Calculated properties

* CdSnGeZnO4 (Pm): GW (G0W0@r2SCAN) calculated min. direct gap 1.841 eV
* Al₂GaPSb₂ (Imm2, no. 44): TM calculated min. direct gap 0.712 eV
* LiZrPtIn (F-43m), +2% biaxial strain in the (001) plane, other dimensions held: HSE calculated min. direct gap 1.946 eV
* Ag₂Se₃Si (P2₁/c, no. 14), on the lattice of Ag2SiS3: HSE calculated min. direct gap 1.950 eV